## Ag3CuV6 (Amm2, no. 38)
SOGGA results
remark: doubtful: it includes the strain energy of another functional's geometry
energy of mixing ΔE_mix (reference states: V3Cu2 and V3Ag2, both in space group I4/mmm): 25.37 meV atom⁻¹